With HSE06 hybrid DFT, we obtain for orthorhombic LiAgCuPS4 (space group Aem2, No. 39) an enthalpy of mixing ΔH_mix from the Aem2 end members Ag2CuPS4 and Li2CuPS4 of 3.128 meV per atom.